The reaction Si-O + H2O → Si-OH + H-O of one molecule with one Si-O bond in amorphous SiO2 of ordinary density, built by bond switching (at one 1.64 Å bond picked for a low product, with the attacked Si bonded to 4 O, and the leaving O to 2 Si at an angle of 143° to the bond, with the molecule beside it, before it reacts) was studied in r2SCAN+rVV10 (remark: the glass is a bond-switching model), where its leaving-group distance d(Si–O_lg) at the attacked Si equals 1.65 Å, its distance from the molecule-derived O to the attacked Si site equals 2.73 Å, its internuclear distance r from the transferred H to the O of the attacking molecule equals 0.97 Å and its internuclear distance r from the migrating H to the leaving-group O equals 2.91 Å.
Within r2SCAN+rVV10, the reaction Si-O + HBr → Si-Br + H-O of one molecule with one Si-O bond in porous organosilicate glass (SiCOH) with a CH3:Si ratio of 2:3 (Si$_{27}$C$_{18}$O$_{45}$H$_{54}$ model) (at one 1.62 Å bond picked as typical, with the attacked Si bonded to 4 O, and the leaving O to 2 Si at an angle of 141° to the bond, with the molecule beside it, before it reacts) (remark: the glass is a bond-switching model) is found to have a leaving-group distance d(Si–O_lg) at the attacked Si of 1.62 Å, a distance from the molecule-derived Br to the attacked Si site of 4.04 Å, an internuclear distance r from the transferred H to the Br of the attacking molecule of 1.45 Å and an internuclear distance r from the migrating H to the leaving-group O of 3.30 Å.